Computed values

Task: estimate the HSEsol result for cubic MgGaBi (F-43m).
Answer: mean atomic volume 26.1 Å³/atom

Task: estimate the DFT (r2SCAN) result for tetragonal ScGaAl (P4/nmm).
Answer: mean atomic volume 18.2 Å³/atom

Task: estimate the DFT (LDA) result for Al2CO (P-4m2) (-2% biaxial strain in the (001) plane).
Answer: mean atomic volume 10.8 Å³/atom

Q: What does hybrid DFT (HSE06) give for tetragonal Zr4Ru (I4/m)?
A: The mean atomic volume is 20.7 Å³/atom.